crystal & system & method & remark & Rice-Wang change in the work of separation per solute atom (negative if embrittling) (solute at its most stable site on either fracture surface) [eV] & change in the work of separation per area (solute at its most stable site on either fracture surface) [J/m²] \\
\hline
B-doped Σ9 (221)[1$\bar{1}$0] symmetric tilt grain boundary in bcc Mo & solute concentration at the boundary of 1 atom/0.89 nm² & r2SCAN & only its sign was checked against measurements & 0.67 & 0.12 \\